Calculated properties

1. AlCl3 adsorbed on Al/Sc-terminated Al3Sc(111) precovered with 8.6 Cl per nm², 1.16 nm² cell: RPBE//rev-vdW-DF2 (remark: the same calculation in rev-vdW-DF2 missed its lab check on clean surfaces; an adsorbed state may be short-lived; it binds differently on the clean surface) change in adsorption energy relative to the clean surface (positive = weaker binding) 1.09 eV
2. Rh(Me-amd)(CO)2 adsorbed on Rh(111) precovered with 11.4 Al per nm², 1.57 nm² cell, Me-amd: N,N'-dimethylacetamidinate: r²SCAN+rVV10//rev-vdW-DF2 (remark: the same calculation in rev-vdW-DF2 missed its lab check on clean surfaces; the surface itself rearranges; the layer rearranges into a higher form than its reference, and a lower one may exist; an adsorbed state may be short-lived; it may split as it lands; a ligand is bound by another atom than usual; the layer has a lower arrangement that the search missed; the search may have missed a lower arrangement of the layer; the slab's lower magnetic state isn't used; it binds differently on the clean surface) change in adsorption energy relative to the clean surface (positive = weaker binding) -0.07 eV
3. atomic H adsorbed on Co/Si-terminated CoSi(100) precovered with 3.2 Me-amd per nm², 1.56 nm² cell, Me-amd: N,N'-dimethylacetamidinate: r²SCAN+rVV10//rev-vdW-DF2 (remark: the same calculation in rev-vdW-DF2 missed its lab check on clean surfaces; the layer rearranges into a lower form than its reference; the slab's lower magnetic state isn't used; the clean surface's cell may differ in width) change in adsorption energy relative to the clean surface (positive = weaker binding) -0.17 eV
4. Al(CH3)3 on Ru(0001) in the presence of preadsorbed acac (2.5 ligands/nm²), 1.59 nm² cell, acac: acetylacetonate: RPBE//rev-vdW-DF2 (remark: the same calculation in rev-vdW-DF2 missed its lab check on clean surfaces; an adsorbed state may be short-lived; the clean surface's cell may differ in width; it binds differently on the clean surface) change in adsorption energy relative to the clean surface (positive = weaker binding) 0.12 eV
5. adsorbed Ir(CH2CHCH2)(CO)3 on Ir(111) with preadsorbed CO at 5.6 per nm², supercell area of 1.61 nm²: r²SCAN+rVV10//rev-vdW-DF2 (remark: the same calculation in rev-vdW-DF2 missed its lab check on clean surfaces; a bond is so stretched that an adsorbate may be little more than its pieces; a ligand is bound by another atom than usual; an adsorbed state may be short-lived; it may split as it lands) change in adsorption energy relative to the clean surface (positive = weaker binding) 0.64 eV
6. NbF5 adsorbed on Si-terminated NbSi2(10-12) precovered with 13.7 F per nm², supercell area of 1.53 nm²: r²SCAN+rVV10//rev-vdW-DF2 (remark: the same calculation in rev-vdW-DF2 missed its lab check on clean surfaces; the surface itself rearranges; an adsorbed state may be short-lived; it may split as it lands; a ligand has nearly left the adsorbed molecule; may include a further rebuilding of the surface; it binds differently on the clean surface) change in adsorption energy relative to the clean surface (positive = weaker binding) 0.42 eV
7. CH3 adsorbate on Al/Ni-terminated NiAl(110) with a preadsorbed iPr-amd density of 1.2 nm⁻², 1.64 nm² cell, iPr-amd: N,N'-diisopropylacetamidinate: optB88-vdW//rev-vdW-DF2 (remark: the same calculation in rev-vdW-DF2 missed its lab check on clean surfaces; the clean surface's cell may differ in width) change in adsorption energy relative to the clean surface (positive = weaker binding) 0.07 eV
8. Ni(tmeda)Cl2 adsorbed on Ni/Si-terminated NiSi(111) precovered with 2.6 N(CH3)2 per nm², 1.54 nm² cell, tmeda: tetramethylethylenediamine: r²SCAN+rVV10//rev-vdW-DF2 (remark: the same calculation in rev-vdW-DF2 missed its lab check on clean surfaces; an adsorbed state may be short-lived; it may split as it lands; may be bound too weakly, as this method favours another spin; it binds differently on the clean surface) change in adsorption energy relative to the clean surface (positive = weaker binding) 1.78 eV
9. N2 adsorbed on Mo(110) precovered with 1.1 PhMe per nm², 1.75 nm² cell: optB88-vdW//rev-vdW-DF2 (remark: the same calculation in rev-vdW-DF2 missed its lab check on clean surfaces; the clean surface's cell may differ in width) change in adsorption energy relative to the clean surface (positive = weaker binding) -0.01 eV
10. SiH3SiHSiH3 adsorbed on Si-terminated TaSi2(10-12) precovered with 7.9 Br per nm², 1.53 nm² cell: r²SCAN+rVV10//rev-vdW-DF2 (remark: the same calculation in rev-vdW-DF2 missed its lab check on clean surfaces; the surface itself rearranges; an adsorbed state may be short-lived; an adsorbate has partly split; the layer has a lower arrangement that the search missed; may include a further rebuilding of the surface) change in adsorption energy relative to the clean surface (positive = weaker binding) 2.10 eV
11. MoO2Br2 on the Si-terminated tetragonal MoSi2(112) surface at an initial I coverage of 5.6 atoms/nm², supercell area of 1.24 nm²: rev-vdW-DF2 (remark: this method missed its lab check on clean surfaces; the surface itself rearranges; the layer rearranges into a higher form than its reference, and a lower one may exist; an adsorbed state may be short-lived; the search may have missed a lower arrangement of the layer) change in adsorption energy relative to the clean surface (positive = weaker binding) 0.72 eV
12. WOCl4 on the Si-terminated tetragonal WSi2(112) surface at an initial H coverage of 7.2 atoms/nm², supercell area of 1.24 nm²: optB88-vdW//rev-vdW-DF2 (remark: the same calculation in rev-vdW-DF2 missed its lab check on clean surfaces; the layer rearranges into a higher form than its reference, and a lower one may exist; an adsorbed state may be short-lived) change in adsorption energy relative to the clean surface (positive = weaker binding) 0.78 eV